Simulation summary

At the r2SCAN meta-GGA level, Y3ScS4 in No. 65 shows a Re(ε) at 633 nm of -7.1 and an absorptive part ε2 of the complex permittivity for 633 nm light of 1.8.
At the r2SCAN meta-GGA level, Ag5Al2 in No. 2 shows a Re(ε) at 633 nm of -12 and an absorptive part ε2 of the complex permittivity for 633 nm light of 13.
At the r2SCAN meta-GGA level, YPdGa4 in No. 63 shows a Re(ε) at 633 nm of -7.6 and an absorptive part ε2 of the complex permittivity for 633 nm light of 31.
At the r2SCAN meta-GGA level, YPt2Al3 in No. 191 shows a Re(ε) at 633 nm of -6.8 and an absorptive part ε2 of the complex permittivity for 633 nm light of 12.
According to r2SCAN meta-GGA, Zr2PdZn3 in No. 69 has a Re(ε) at 633 nm of -12 and an absorptive part ε2 of the complex permittivity for 633 nm light of 28.
At the r2SCAN meta-GGA level, Sc7Rh2Se2 in No. 44 shows a Re(ε) at 633 nm of -0.55 and an absorptive part ε2 of the complex permittivity for 633 nm light of 12.
According to r2SCAN meta-GGA, Zr2TcIr in No. 225 has a Re(ε) at 633 nm of 9.6 and an absorptive part ε2 of the complex permittivity for 633 nm light of 29.
At the r2SCAN meta-GGA level, PtRhO4 in No. 10 shows a Re(ε) at 633 nm of 6.8 and an absorptive part ε2 of the complex permittivity for 633 nm light of 5.1.
At the r2SCAN meta-GGA level, Ca4ZnTa3N8 in R-3m shows a Re(ε) at 633 nm of 6.6 and an absorptive part ε2 of the complex permittivity for 633 nm light of 1.8.
According to r2SCAN meta-GGA, BaNb2As2 in I4/mmm has a Re(ε) at 633 nm of 7.2 and an absorptive part ε2 of the complex permittivity for 633 nm light of 11.
At the r2SCAN meta-GGA level, La2Au4ZnSi3 in No. 115 shows a Re(ε) at 633 nm of 4.4 and an absorptive part ε2 of the complex permittivity for 633 nm light of 17.
At the r2SCAN meta-GGA level, Y2Au3Ga in No. 25 shows a Re(ε) at 633 nm of -6.5 and an absorptive part ε2 of the complex permittivity for 633 nm light of 11.
According to r2SCAN meta-GGA, Ba2NiPdIn4 in No. 38 has a Re(ε) at 633 nm of -1.8 and an absorptive part ε2 of the complex permittivity for 633 nm light of 12.
At the r2SCAN meta-GGA level, ScRu5Ga6 in Immm shows a Re(ε) at 633 nm of 1.9 and an absorptive part ε2 of the complex permittivity for 633 nm light of 19.
At the r2SCAN meta-GGA level, SrAu2P in I-4m2 shows a Re(ε) at 633 nm of 9.3 and an absorptive part ε2 of the complex permittivity for 633 nm light of 4.6.
At the r2SCAN meta-GGA level, YMgSi in No. 189 shows a Re(ε) at 633 nm of 12 and an absorptive part ε2 of the complex permittivity for 633 nm light of 19.
According to r2SCAN meta-GGA, Er2Ni2Al in No. 71 has a Re(ε) at 633 nm of -2.4 and an absorptive part ε2 of the complex permittivity for 633 nm light of 19.
According to r2SCAN meta-GGA, Mg2PdSi in No. 194 has a Re(ε) at 633 nm of 4.7 and an absorptive part ε2 of the complex permittivity for 633 nm light of 21.
At the r2SCAN meta-GGA level, BaPd3Si in Imma shows a Re(ε) at 633 nm of 3.6 and an absorptive part ε2 of the complex permittivity for 633 nm light of 18.
At the r2SCAN meta-GGA level, CaPtGa4 in No. 63 shows a Re(ε) at 633 nm of -9.9 and an absorptive part ε2 of the complex permittivity for 633 nm light of 22.
According to r2SCAN meta-GGA, CuHfZrS4 in No. 74 has a Re(ε) at 633 nm of 12 and an absorptive part ε2 of the complex permittivity for 633 nm light of 9.3.
At the r2SCAN meta-GGA level, Ca2IrAl3 in No. 194 shows a Re(ε) at 633 nm of 3.5 and an absorptive part ε2 of the complex permittivity for 633 nm light of 21.
According to r2SCAN meta-GGA, NbPd6Au2 in No. 136 has a Re(ε) at 633 nm of -0.54 and an absorptive part ε2 of the complex permittivity for 633 nm light of 33.
According to r²SCAN+rVV10, InSnSbSe in No. 160 has a Re(ε) at 633 nm of 21 and an absorptive part ε2 of the complex permittivity for 633 nm light of 8.9.